Computed values

Q: What does DFT-PBEsol give for the band of the wag of SH2 bonded to Zn (mixed with the rock of SH2 bonded to Zn; the higher in wavenumber of 2 such; 2 modes per cell) at the reacting site before the step S-H* + MoO2Cl2 → S-MoO2Cl* + HCl on mixed adlayer of H$_2$S, SH and H on sphalerite-structure ZnS(110), formed by adsorbing one molecule per top-layer Zn and dissociating a third of the molecules (in-plane cell area of 1.2 nm²) (remark: not checked against measurements)?
A: The per-cell infrared absorption intensity for light polarized normal to the surface is 0.0 km/mol.

Q: What does r2SCAN+rVV10 give for the band of the Al-C stretch of CH3 bonded to Al and Ru (mixed with the Al-O stretch of O bonded to Al and three Ru; the higher in wavenumber of 2 such; one mode per cell) at the reacting site after the step AlMe3 → AlMe2* + Me* on Ru(0001)-(2×2)-O (hcp hollow, 1/4 ML) (in-plane cell area of 1.0 nm²) (remark: not checked against measurements; the product may have lower forms)?
A: The per-cell infrared absorption intensity for light polarized normal to the surface is 1.2 km/mol.

Task: estimate the rev-vdW-DF2 result for the band of the scissor of SiH2 bonded to two Si (one mode per cell) at the reacting site after the step Si2H6(g) → Si2H5* + H* (at two neighbouring top atoms (bare Si and bare Si)) on otherwise H-terminated Si(111) (in-plane cell area of 1.2 nm²) (remark: not checked against measurements; the product may have lower forms).
Answer: per-cell infrared absorption intensity for light polarized normal to the surface 6.1 km/mol

Q: What does DFT-PBEsol give for the band of the O-H stretch of OH bonded to Zr (one mode per cell) at the reacting site after the step Zr-O-H* + HfCl4 → Zr-O-HfCl3* + HCl (earlier: ZrCl4 binds at O-H and loses Cl as HCl, then H2O replaces the grafted group's Cl with OH, releasing HCl (three times)) on α-cristobalite SiO$_2$(101) surface with 4.9 single silanol groups per nm² (in-plane cell area of 1.6 nm²) (remark: not checked against measurements; the product may have lower forms)?
A: The per-cell infrared absorption intensity for light polarized normal to the surface is 35 km/mol.